With r²SCAN on r²SCAN+rVV10 geometries, we obtain for the reaction Si-N + H2O → Si-OH + H-N of one molecule with one Si-N bond in hydrogenated amorphous silicon nitride (SiN:H) with 20% H (modelled as Si44N62H26) (at one 1.71 Å bond picked as typical, with the attacked Si bonded to 4 N, and the leaving N to 3 Si at angles of 111° and 131° to the bond) (remark: barely checked against measurements; the glass is a bond-switching model; other bonds change too; probably about 0.2 eV too low, to judge by coupled cluster on molecules; the attacked bond doesn't fully break) a transition-state energy (relative to the free gas and the empty glass) of 2.18 eV and an activation barrier (from the molecule's lowest state beside the bond) of 1.53 eV. Calculations on the reaction Ru(acac)2(CO)2 → C12H13O6Ru* + H* (by C-H scission; Ru(acac)2(CO)2 = bis(acetylacetonato)dicarbonylruthenium) on W (110), bare (cell footprint 1.48 nm²) with rev-vdW-DF2//r²SCAN+rVV10 (remark: r2SCAN+rVV10 missed its lab check on barriers; a lower path may exist) yield a transition-state energy (relative to the separated reactants) of -3.62 eV. With optB88-vdW//r²SCAN+rVV10, we obtain for the reaction HfCp(NMe2)3 → C11H22HfN3* + H* (by C-H scission; HfCp(NMe2)3 = (cyclopentadienyl)tris(dimethylamido)hafnium) at a full inhibitor layer of bis(dimethylamino)dimethylsilane (bound by SiMe2(NMe2)2 → SiC6H17N2* + ½ H2; 1.9 per nm²) on Ru (0001), bare (cell footprint 1.57 nm²) (remark: not checked against measurements; an unconfirmed saddle; the inhibitors move aside, over an unknown barrier) a transition-state energy (relative to the separated reactants) of 0.30 eV, an activation barrier (from the adsorbed state) of 1.26 eV and a shift of the transition-state energy by the inhibitor (inhibited less uninhibited surface, each at its best site) of 2.47 eV. With rev-vdW-DF2 on r²SCAN+rVV10 geometries, we obtain for the reaction Si-N + HCl → Si-Cl + H-N of one molecule with one Si-N bond in amorphous Si36N22C28H54 (SiCN:H, [H] = 39 at.%) (at one 1.79 Å bond picked for a low product and as typical, with the attacked Si bonded to 4 N, and the leaving N to 3 Si at angles of 112° and 127° to the bond) (remark: barely checked against measurements; the glass is a bond-switching model; probably about 0.2 eV too low, to judge by coupled cluster on molecules; the highest of 3 saddles; a higher saddle may lie on the way) a transition-state energy (relative to the free gas and the empty glass) of 0.47 eV and an activation barrier (from the molecule's lowest state beside the bond) of 0.80 eV. With r²SCAN+rVV10, we obtain for the reaction [C5H7O2]* + MoF6 → F* + [C5H7O2]MoF5* at a full inhibitor layer of acetylacetone (enol) (bound by Hacac → C5H7O2* + H*; 0.7 per nm²) on amorphous SiO2 with 4.1 OH per 100 Å² of surface (cell footprint 1.45 nm²) (remark: not checked against measurements; an unconfirmed saddle; one patch of a glass that a learned potential made; the slab has a lower form) a transition-state energy (relative to the separated reactants) of 0.11 eV and an activation barrier (from the adsorbed state) of 0.85 eV. Calculations on the reaction O-H* + MoO2Cl2 → O-MoOCl2(OH)* at a full inhibitor layer of trimethoxy(propyl)silane (bound by Si(nPr)(OMe)3 + H* → SiC5H13O2* + CH4O; 1.6 per nm²) on amorphous Ta2O5 with 4.7 OH per 100 Å² of surface (cell footprint 1.27 nm²) with HSE06-D3(BJ)//r²SCAN+rVV10 (remark: not checked against measurements; one patch of a glass that a learned potential made; the slab has a lower form) yield a transition-state energy (relative to the separated reactants) of 0.29 eV, an activation barrier (from the adsorbed state) of 1.38 eV, a shift of the transition-state energy by the inhibitor (inhibited less uninhibited surface, each at its best site) of 2.03 eV and a reaction energy (from the separated reactants to the adsorbed products) of -1.12 eV. With HSE06-D3(BJ)//r²SCAN+rVV10, we obtain for the reaction N-H* + HfI4 → N-HfI3* + HI at a full inhibitor layer of acetylacetone (enol) (bound by Hacac + NH2* → C5H7O2* + NH3; 3.4 per nm²), less one molecule per cell, on amorphous Si3N4 film surface with NH2 and NH site densities of 4.3 and 4.3 nm⁻², respectively (cell footprint 1.16 nm²) (remark: not checked against measurements; from a constrained structure, not a true saddle; its edge-sharing tetrahedra may be unusually reactive; one patch of a glass that a learned potential made; the slab has a lower form) a transition-state energy (relative to the separated reactants) of 0.85 eV, an activation barrier (from the adsorbed state) of 2.63 eV and a shift of the transition-state energy by the inhibitor (inhibited less uninhibited surface, each at its best site) of 2.67 eV. With r²SCAN+rVV10, we obtain for the reaction Hf(NMe2)4 → Hf(NMe2)3* + NMe2* (Hf(NMe2)4 = tetrakis(dimethylamido)hafnium) at a full inhibitor layer of trimethoxy(propyl)silane (bound by Si(nPr)(OMe)3 → SiC6H15O3* + ½ H2; 1.8 per nm²) on Pt (111), bare (cell footprint 1.67 nm²) (remark: not checked against measurements; an unconfirmed saddle) a transition-state energy (relative to the separated reactants) of 0.00 eV, an activation barrier (from the adsorbed state) of 0.96 eV and a shift of the transition-state energy by the inhibitor (inhibited less uninhibited surface, each at its best site) of 3.38 eV. Calculations on the reaction Ru(EtCp)(dmpd) → Ru(EtCp)* + dmpd* (Ru(EtCp)(dmpd) = (2,4-dimethylpentadienyl)(ethylcyclopentadienyl)ruthenium) at a full inhibitor layer of ethanol (bound by EtOH → C2H5O* + ½ H2; 6.7 per nm²), less one molecule per cell, on bare TiN(100) slab (cell footprint 1.78 nm²) with rev-vdW-DF2//r²SCAN+rVV10 (remark: not checked against measurements; from a constrained structure, not a true saddle) yield a transition-state energy (relative to the separated reactants) of 6.00 eV, an activation barrier (from the adsorbed state) of 6.61 eV and a shift of the transition-state energy by the inhibitor (inhibited less uninhibited surface, each at its best site) of 5.63 eV. Calculations on the reaction O-H* + SiHCl3 → O-SiHCl2* + HCl on a-Si2N2O (NH2: 1.7 nm⁻², OH: 3.4 nm⁻², NH: 3.4 nm⁻²) (cell footprint 1.18 nm²) with optB88-vdW//r²SCAN+rVV10 (remark: r2SCAN+rVV10 missed its lab check on barriers; its edge-sharing tetrahedra may be unusually reactive; one patch of a glass that a learned potential made; the slab has a lower form) yield a transition-state energy (relative to the separated reactants) of -0.27 eV. Calculations on the reaction B-C + NH3 → B-NH2 + H-C of one molecule with one B-C bond in a-SiBCN containing 8 at.% H (Si28B24N54C8H10 cell) (at one 1.57 Å bond taken as typical, where the attacked boron bonds to 2 N and 1 C and the departing carbon to 2 B and 2 Si, making angles of 108°, 113° and 114° with the bond) with rev-vdW-DF2 on r²SCAN+rVV10 geometries (remark: barely checked against measurements; the glass is a bond-switching model; this glass's gap and easiest reactions may be those of defects; probably about 0.2 eV too low, to judge by coupled cluster on molecules) yield a transition-state energy (relative to the free gas and the empty glass) of 1.88 eV and an activation barrier (from the molecule's lowest state beside the bond) of 2.12 eV. Calculations on the reaction Mo(CO)6 → Mo(CO)5* + CO at a full inhibitor layer of butanoic acid (bound by nPrCOOH + OH* → C4H7O2* + H2O; 4.5 per nm²) on amorphous Al2O3 with 7.2 OH per 100 Å² of surface (cell footprint 1.11 nm²) with optB88-vdW//r²SCAN+rVV10 (remark: not checked against measurements; a surface atom is drawn up, over an unknown barrier; from a constrained structure, not a true saddle; one patch of a glass that a learned potential made; the slab has a lower form) yield a transition-state energy (relative to the separated reactants) of 4.30 eV and an activation barrier (from the adsorbed state) of 4.95 eV. Calculations on the reaction [C2H3O2]* + Zr(NMe2)4 → NMe2* + [C2H3O2]Zr(NMe2)3* (Zr(NMe2)4 = tetrakis(dimethylamido)zirconium) at a full inhibitor layer of acetic acid (bound by AcOH → C2H3O2* + ½ H2; 6.7 per nm²), less one molecule per cell, on bare Cu(111) (1.48 nm² cell) with r²SCAN+rVV10 (remark: not checked against measurements; from a constrained structure, not a true saddle; the top may be a constrained point on the way into the layer) yield a transition-state energy (relative to the separated reactants) of -0.16 eV. With r²SCAN+rVV10, we obtain for the reaction Si-O + H2 → Si-H + H-O of one molecule with one Si-O bond in porous organosilicate glass (SiCOH) with a CH3:Si ratio of 2:3 (Si27C18O45H54 model) (single typical site: bond length 1.63 Å, Si under attack with 3 O and 1 C neighbors, departing O with 2 Si neighbors and a bond angle of 133°) (remark: barely checked against measurements; the glass is a bond-switching model; probably about 0.2 eV too low, to judge by coupled cluster on molecules) a transition-state energy (relative to the free gas and the empty glass) of 2.68 eV and an activation barrier (from the molecule's lowest state beside the bond) of 2.76 eV. Calculations on the reaction O-H* + Hf(NMe2)4 → O-Hf(NMe2)3* + HNMe2 (Hf(NMe2)4 = tetrakis(dimethylamido)hafnium) at a full inhibitor layer of bis(dimethylamino)dimethylsilane (bound by SiMe2(NMe2)2 + H* → SiC4H12N* + C2H7N; 2.3 per nm²) on monoclinic ZrO2(-111), hydroxylated (4.5 bridging OH per nm²) (cell footprint 1.33 nm²) with ωB97M-V//r²SCAN+rVV10 (remark: not checked against measurements; from a constrained structure, not a true saddle; the reference layer relaxed to a lower form) yield a transition-state energy (relative to the separated reactants) of 4.47 eV, an activation barrier (from the adsorbed state) of 5.14 eV and a shift of the transition-state energy by the inhibitor (inhibited less uninhibited surface, each at its best site) of 7.11 eV. With rev-vdW-DF2//r²SCAN+rVV10, we obtain for the reaction O-H* + Ru(tmm)(CO)3 → O-Ru(CO)3(tmm·H)* (Ru(tmm)(CO)3 = tricarbonyl(trimethylenemethane)ruthenium) at a full inhibitor layer of butylphosphonic acid (bound by BuPO3H2 + OH* → PC4H10O3* + H2O; 3.3 per nm²), less one molecule per cell, on amorphous HfO2 with 6.7 OH per 100 Å² of surface (cell footprint 1.19 nm²) (remark: not checked against measurements; from a constrained structure, not a true saddle; one patch of a glass that a learned potential made; the true top may be higher) a transition-state energy (relative to the separated reactants) of 0.42 eV, an activation barrier (from the adsorbed state) of 1.18 eV and a shift of the transition-state energy by the inhibitor (inhibited less uninhibited surface, each at its best site) of -0.11 eV.